Crystal	Symmetry	System	Theory	Remark	Result
3R-GaSe	-	molybdenum-for-gallium substitution (site 2 of 2), 1 in 14	PBEsol+DMFT	-	long-time d-shell moment in the paramagnet (maximum over sites) 2.665 Bohr magnetons; maximum short-time (τ = 0) d-shell moment 2.979 Bohr magnetons
TiVAs	P4/nmm	(100) surface, 8.9 Å film	LDA	doubtful: it includes the strain energy of another functional's geometry	γ_surf 2.40 J m-2
stannite Cu2HgSiTe4	I-42m, No. 121	cadmium-for-mercury substitution, 1 in 5	r2SCAN	-	lattice constant a 6.147 Å; c-axis lattice parameter 11.86 Å; doped-site bond distance d_avg, averaged over the 4 nearest neighbours 2.841 Å; volumetric strain based on volume per atom 0.019 %
ordered Zr0.25Ti0.75Se2	-	neutral titanium vacancy in a sheet, 36-atom cell	r2SCAN	doubtful: the moment doesn't fit the electron count, so bands are partly filled on this k-mesh	net spin magnetic moment per cell 1.5 Bohr magnetons; maximum site-projected spin moment 0.400 Bohr magnetons